First-principles data

Task: estimate the scalar-relativistic Hartree-Fock result for an isolated neutral H–Hf atom pair (lowest state found, E(AB) − E(A) − E(B)) (remark: not checked against measurements; lacks spin-orbit coupling, which matters here).
Answer: interaction energy (0.45 Å apart) 172.1 eV, interaction energy (0.5 Å apart) 127.3 eV, interaction energy (0.6 Å apart) 72.65 eV, interaction energy (0.7 Å apart) 43.16 eV, interaction energy (0.8 Å apart) 26.52 eV and interaction energy (0.9 Å apart) 16.57 eV

Task: estimate the scalar-relativistic PBE0 result for an isolated neutral Ni–Pd atom pair (lowest state found, E(AB) − E(A) − E(B)) (remark: not checked against measurements).
Answer: interaction energy (0.7 Å apart) 571.1 eV, interaction energy (0.8 Å apart) 332.1 eV, interaction energy (0.9 Å apart) 201.9 eV, interaction energy (1 Å apart) 125.3 eV, interaction energy (1.1 Å apart) 78.00 eV and interaction energy (1.2 Å apart) 48.36 eV

Q: What does scalar-relativistic r2SCAN give for an isolated neutral Ne–W atom pair (lowest state found, E(AB) − E(A) − E(B)) (remark: not checked against measurements; lacks spin-orbit coupling, which matters here)?
A: The interaction energy (1.4 Å apart) is 13.91 eV, the interaction energy (1.5 Å apart) is 8.956 eV, the interaction energy (1.6 Å apart) is 5.887 eV, the interaction energy (1.8 Å apart) is 2.886 eV, the interaction energy (2 Å apart) is 1.578 eV and the interaction energy (2.2 Å apart) is 0.803 eV.

Task: estimate the scalar-relativistic r2SCAN result for an isolated neutral Nb–Hf atom pair (lowest state found, E(AB) − E(A) − E(B)) (remark: not checked against measurements).
Answer: interaction energy (0.35 Å apart) 9915.9 eV, interaction energy (0.4 Å apart) 6794.7 eV, interaction energy (0.45 Å apart) 4770.5 eV, interaction energy (0.5 Å apart) 3366.0 eV, interaction energy (0.6 Å apart) 1756.0 eV and interaction energy (0.7 Å apart) 993.0 eV